TlMnVS3 [#63]
functional: r²SCAN
electron effective mass m*: 1.30 m_e

Er2Mg [I4/mmm]
functional: r²SCAN
ε″ (interband, 0.5 eV): 56
ε″ (interband, 0.75 eV): 39
ε″ (interband, 1 eV): 31
ε″ (interband, 1.25 eV): 26
ε″ (interband, 1.5 eV): 20
ε″ (interband, 2 eV): 19

LaPd2Sn2 [P4/nmm]
functional: r²SCAN
volume per atom: 22.8 Å3/atom

RbPdSe [C2/m]
functional: r2SCAN+rVV10
wavelength at the reflectance minimum: 480 nm
reflectivity at the dip wavelength: 12 %

Zr2VPd4As4 [#6]
functional: r²SCAN
C11: 179 GPa
C12: 98.6 GPa
C13: 87.2 GPa
C22: 194 GPa
C23: 98.1 GPa
C33: 238 GPa

LiBi2IrO6 [#14]
functional: r2SCAN shifted to the HSE06 gap
calculated onset–gap separation (E_onset − E_gap): 0.17 eV
E_onset (direct absorption, α = 10/μm): 1.63 eV
direct absorption coefficient at 589 nm: 42 per μm
ideal solar conversion efficiency of a 0.5 micron thick PV cell without phonon-assisted absorption: 27.5 %

C36H30N4 [#2]
functional: r2SCAN+rVV10
B/G: 1.88
longitudinal speed of sound: 3.72 km/s
shear wave velocity: 2.08 km/s
v_m: 2.31 km/s
Debye temperature: 325 K
minimum lattice thermal conductivity: 0.98 W/(m K)

Hf8Sb2As [#12], 121Sb Mössbauer spectrum
functional: r²SCAN
δ(Sb) relative to InSb: 2.21 mm/s
e²qQ for Sb: 3.38 mm/s
main component V_zz of the EFG tensor at Sb: -7.72 ×10²¹ V/m²
η_Q(Sb): 0.51